Computed values

According to transition-state theory on optB88-vdW//r2SCAN+rVV10, the reaction HfCp2Me2 → Hf(C5H5)Me2* + C5H5* (HfCp2Me2 = bis(cyclopentadienyl)dimethylhafnium) at a full inhibitor layer of bis(dimethylamino)dimethylsilane (bound by SiMe2(NMe2)2 → SiC6H17N2* + ½ H2; 1.9 per nm²), less one molecule per cell, on bare ruthenium(0001) (cell footprint 1.57 nm², gas pressure set to 10 Pa) (remark: not checked against measurements; a product has no bond to the surface, and might desorb; an unconfirmed saddle; the product can fall back, so it assumes a further step that takes 1 s; with estimated vibrations) has a base-10 logarithm of the per-site net rate in s⁻¹ at 150 °C, assuming no competing reactions of -11.6, a base-10 logarithm of the per-site net rate in s⁻¹ at 250 °C, assuming no competing reactions of -11.6 and a base-10 logarithm of the per-site net rate in s⁻¹ at 350 °C, assuming no competing reactions of -12.0.
At the r2SCAN+rVV10 level, the reaction Cl* + HfCp(NMe2)3 → NMe2* + Hf(C5H5)Cl(NMe2)2 (HfCp(NMe2)3 = (cyclopentadienyl)tris(dimethylamido)hafnium) on chlorinated (-111) surface of monoclinic HfO2 with terminal and bridging Cl coverages of 2.3 and 6.9 nm⁻², respectively (1.31 nm² supercell) (remark: not checked against measurements; includes the strain of a crowded layer) shows a ΔE, separated reactants → adsorbed products of -0.71 eV, a ΔE_rxn (separated reactants → separated products) of 0.01 eV and a desorption energy E_des of the gas-phase product of 0.72 eV.
At the optB88-vdW//r2SCAN+rVV10 level, the reaction Hf(OiPr)4 → Hf(OiPr)3* + OiPr* (Hf(OiPr)4 = tetraisopropoxohafnium) at a full inhibitor layer of acetic acid (bound by AcOH → C2H3O2* + ½ H2; 6.7 per nm²) on bare copper(111) (1.48 nm² supercell) (remark: not checked against measurements; a product has no bond to the surface, and might desorb; a surface atom is drawn up, over an unknown barrier; the inhibitors move aside, over an unknown barrier) shows a ΔE, separated reactants → adsorbed products of 0.03 eV.
At the transition-state theory on rev-vdW-DF2//r2SCAN+rVV10 level, the reaction O-H* + HfCl4 → O-HfCl3* + HCl at a full inhibitor layer of (tert-butyl)(dimethylamino)dimethylsilane (bound by SiMe2(tBu)(NMe2) + H* → SiC6H15* + C2H7N; 2.1 per nm²) on OH-terminated amorphous SiO2 (4.1 OH nm⁻²) (cell footprint 1.45 nm², gas pressure set to 10 Pa) (remark: not checked against measurements; one patch of a glass that a learned potential made; the slab has a lower form; with estimated vibrations) shows a base-10 logarithm of the per-site net rate in s⁻¹ at 150 °C, assuming no competing reactions of -3.1, a base-10 logarithm of the per-site net rate in s⁻¹ at 250 °C, assuming no competing reactions of -2.6 and a base-10 logarithm of the per-site net rate in s⁻¹ at 350 °C, assuming no competing reactions of -2.3.
According to HSE06-D3(BJ)//r2SCAN+rVV10 with a ωB97M-V cluster correction, the reaction Cl* + MoF6 → F* + MoF5Cl on Cl/NH-terminated β-Si3N4(0001) (6.0 Cl nm⁻², 6.0 NH nm⁻²) (1.50 nm² supercell) (remark: not checked against measurements) has a ΔE, separated reactants → adsorbed products of -0.61 eV, a ΔE_rxn (separated reactants → separated products) of -0.20 eV and a desorption energy E_des of the gas-phase product of 0.41 eV.
According to r2SCAN+rVV10, the reaction [C4H9S]* + MoOCl4 → Cl* + [C4H9S]MoOCl3* at a full inhibitor layer of butanethiol (bound by BuSH → C4H9S* + ½ H2; 6.1 per nm²) on bare tungsten(110) (1.48 nm² supercell) (remark: not checked against measurements; from a constrained structure, not a true saddle; the top may be a constrained point on the way into the layer) has an E_TS relative to the separated reactants of 1.01 eV.
According to optB88-vdW//r2SCAN+rVV10, the reaction Si-H* + Ru(EtCp)2 → Si-Ru(EtCp)* + EtCpH (Ru(EtCp)2 = bis(ethylcyclopentadienyl)ruthenium) at a full inhibitor layer of butanethiol (bound by BuSH + NH2* → C4H9S* + NH3; 3.4 per nm²), less one molecule per cell, on Si(100)(2×1) saturated with one NH2/H pair per dimer (all NH2 on one side of the row) (1.18 nm² supercell) (remark: not checked against measurements; a spectator ligand has slipped on or left its metal; an unconfirmed saddle; crowded by its periodic images) has an activation barrier from the adsorbed state of 2.26 eV.
At the r2SCAN+rVV10 level, pyridine adsorbed on bare cubic-phase TaN(100) with a distortion (1.54 nm² supercell) (remark: a structure isn't fully relaxed; the ideal slab's distortion is peculiar to this cell) shows a minimum interatomic distance between N of the adsorbed molecule and Ta of the substrate surface of 2.18 Å, a minimum interatomic distance between C of the adsorbed molecule and Ta of the substrate surface of 2.28 Å, an adsorption-induced strain of the molecule's most stretched C–C bond of 8 % and a net Bader charge on the adsorbed molecule of -1.06 e.
According to transition-state theory on r2SCAN+rVV10, Mo(CO)6 adsorbed on a full inhibitor layer of 1,3-dimethylimidazol-2-ylidene (bound by IMe → C5H7N2* + ½ H2; 3.4 per nm²), less one molecule per cell, on bare TiN(100) (1.78 nm² cell, gas at 10 Pa) (remark: not checked against measurements; with estimated vibrations) has a log10 of the fractional coverage of physisorbed or chemisorbed intact molecules in equilibrium with the gas at 250 °C, not counting reactions of -4.3.
According to r2SCAN+rVV10, MoCl5 adsorbed on a full inhibitor layer of (dimethylamino)trimethylsilane (bound by SiMe3(NMe2) → SiC5H14N* + ½ H2; 1.9 per nm²), less one molecule per cell, on bare Ir(111) (1.59 nm² cell) has a minimum interatomic distance between Cl of the adsorbed molecule and Ir of the substrate surface of 2.41 Å, a minimum interatomic distance between Mo of the adsorbed molecule and Ir of the substrate surface of 2.53 Å, a height of the precursor Mo atom above the topmost heavy atom of the undisturbed layer of -2.7 Å and a net Bader charge on the adsorbed molecule of -0.83 e.
At the transition-state theory on optB88-vdW//r2SCAN+rVV10 level, RuO4 adsorbed on amorphous InGaZnO4 with 6.9 OH per nm² (1.16 nm² cell, gas at 10 Pa) (remark: not checked against measurements; one patch of a glass that a learned potential made; the slab has a lower form) shows a log10 of the fractional coverage of physisorbed or chemisorbed intact molecules in equilibrium with the gas at 250 °C, not counting reactions of -5.7.
According to optB88-vdW//r2SCAN+rVV10, the reaction [C4H9O3P]H* + MoCl5 → [C4H9O3P]MoCl4* + HCl at a full inhibitor layer of butylphosphonic acid (bound by BuPO3H2 → PC4H10O3* + ½ H2; 5.4 per nm²) on bare cobalt(0001) (1.47 nm² supercell) (remark: not checked against measurements; from a constrained structure, not a true saddle) has an E_TS relative to the separated reactants of 4.27 eV.
According to ωB97M-V//r2SCAN+rVV10, the reaction HfCl4 → HfCl3* + Cl* at a full inhibitor layer of aniline (bound by aniline + OH* → C6H6N* + H2O; 3.3 per nm²), less one molecule per cell, on hydroxylated (0001) surface of hexagonal La2O3 with 10.0 OH groups per nm² (1.20 nm² supercell) (remark: not checked against measurements; other bonds change too; the inhibitors move aside, over an unknown barrier; the slab has a lower form; the surface has many forms, and lower ones may exist) has a ΔE, separated reactants → adsorbed products of -2.59 eV.
According to rev-vdW-DF2//r2SCAN+rVV10, bis(ethylbenzene)molybdenum adsorbed on 4H-SiC(0001), with one OH on each top Si atom (0.98 nm² cell) (remark: not checked against measurements; an electron probably moves on adsorption; on the hexagonally stacked one of this polytype's two terraces) has an E_ads of the molecule (negative = bound) of -0.79 eV.
According to r2SCAN+rVV10, H2 adsorbed on amorphous TiO2 at 4.1 OH·nm⁻² bearing the O-MoO2(acac)* species left when MoO2(acac)2 reacts with O-H* and gives off Hacac (1.46 nm² supercell) (remark: not checked against measurements; one patch of a glass that a learned potential made; the precursor's own reaction is doubtful) has an E_ads of the molecule (negative = bound) of -0.13 eV.
According to transition-state theory on r2SCAN+rVV10, H2 adsorbed on amorphous WO3 with 4.1 OH per nm² (a model of tungsten's native oxide), carrying the product of O-H* + Ru(acac)3 → O-Ru(acac)2* + Hacac (cell footprint 1.46 nm², gas pressure set to 10 Pa) (remark: not checked against measurements; one patch of a glass that a learned potential made; the precursor's own reaction is doubtful) has a log10 of the fractional coverage of physisorbed or chemisorbed intact molecules in equilibrium with the gas at 250 °C, not counting reactions of -8.0.
According to transition-state theory on ωB97M-V//r2SCAN+rVV10, the reaction MoO2Br* + H2 → MoHO2* + HBr on native Mo oxide modelled as amorphous MoO3 at an OH density of 4.1 nm⁻², after the reaction O-H* + MoO2Br2 → O-MoO2Br* + HBr (cell footprint 1.46 nm², gas pressure set to 10 Pa) (remark: not checked against measurements; one patch of a glass that a learned potential made; the precursor's own reaction is doubtful) has a lg(k_rev/s⁻¹), T = 250 °C of 8.1, an activation energy from the local Arrhenius slope for gaseous product desorption at 250 °C of 0.23 eV and a log10(k_des/s⁻¹) of the gaseous product at 250 °C of 12.6.
At the transition-state theory on HSE06-D3(BJ)//r2SCAN+rVV10 level, the reaction O-H* + Ru(tmm)(CO)3 → O-Ru(CO)3(tmm·H)* (Ru(tmm)(CO)3 = tricarbonyl(trimethylenemethane)ruthenium) on rutile SnO2(110) terminated by 4.7 terminal and 4.7 bridging OH groups per nm² (cell footprint 1.29 nm², gas pressure set to 10 Pa) (remark: r2SCAN+rVV10 missed its lab check on sticking probabilities; a lower path may exist; other bonds change too; sensitive to the slab's thickness) shows a k_B T² d ln k/dT for the reaction from the adsorbed state at 250 °C of 1.15 eV, a log10 of the rate constant from the adsorbed state in s⁻¹ at 250 °C of 1.1, a lg(k_rev/s⁻¹), T = 250 °C of 4.9 and a log10 of forward reaction events per site per second at 250 °C, disregarding the reverse reaction of -6.9.
At the HSE06-D3(BJ)//r2SCAN+rVV10 level, the reaction Co(CO)2* + H2 → CoH(CO)2* + H* (with that H on an atom that held the fragment) on a-Al2O3 (7.2 OH/nm²) bearing O-Co(CO)2* formed by O-H* + CpCo(CO)2 → O-Co(CO)2* + CpH (1.11 nm² supercell) (remark: not checked against measurements; one patch of a glass that a learned potential made; the slab has a lower form) shows an activation barrier from the adsorbed state of 0.85 eV, an E_TS relative to the separated reactants of 0.73 eV and a ΔE, separated reactants → adsorbed products of 0.29 eV.